DFT results

## Ir4Ni (R-3m), Ag substituting for Ni, 1 in 7
PBEsol results
substitution energy: 1.0 eV